DFT-PBE gives CoNiAl2 (Imm2) a computed band gap of 0.00 eV.
LDA+U gives alpha-Fe2O3 (R-3c) (remark: doubtful: the run may have ended in a false, metastable or unconverged electronic or spin state) a computed band gap of 1.80 eV. When it is measured, the band gap is 2.2 eV (hematite).
DFT-PBEsol gives hexagonal NbMo3N4 (P-6m2) a computed band gap of 0.00 eV.
SCAN gives GaP (R-3m) a computed band gap of 1.08 eV. In the lab, GaP (phase not stated) shows a band gap of 2.25 eV (300 K, thermal band gap).
DFT (LDA) gives monoclinic Ir2Au2Ga3Al3 (Pm) (+1.6% strain along [001], no Poisson relaxation) a computed band gap of 0.00 eV.
PBE0 predicts that tetragonal spinel lithium zinc niobate has a computed band gap of 6.42 eV.
DFT-PBE predicts that hexagonal Al4AsPTe3 (P-6m2) has a computed band gap of 0.00 eV.
rVV10 gives α-molybdenum(IV) telluride (+3.6% strain along [1-100], no Poisson relaxation) a computed band gap of 0.60 eV. Measurements on unstrained MoTe2 (2H, P63/mmc) find a band gap of 1.0 eV (bulk, indirect).
HSE06@PBE predicts that alpha-germanium(II) sulfide ((100) in-plane biaxial strain of -0.5%) has a computed band gap of 1.51 eV. In the lab, unstrained GeS (Pnma) shows a band gap of 1.65 eV.
PBE0@PBE gives SnHf2N4 (Imma) (on the lattice of SnGe2N4) a computed band gap of 3.54 eV.
DFT-PBE predicts that Co6PbSb (P4/mmm) has a computed band gap of 0.00 eV.
GW (G0W0@PBE) gives frankdicksonite (barium difluoride) (uniaxial strain ∥ [111]: +1.6%) a computed band gap of 9.47 eV. Experiment gives unstrained BaF2 (fluorite, Fm-3m) a band gap of 10.59 eV (low temperature).